Computed values

We ran SevenNet-0 (machine-learned potential) on Al2As6BIn3 in No. 8 (remark: without LO-TO splitting) and found that its highest-frequency Γ mode without LO–TO splitting is 551 cm-1. When CdZnSeTe in P3m1 is calculated with Stillinger-Weber (force field) (remark: without LO-TO splitting), the highest-frequency Γ mode without LO–TO splitting is 297 cm-1.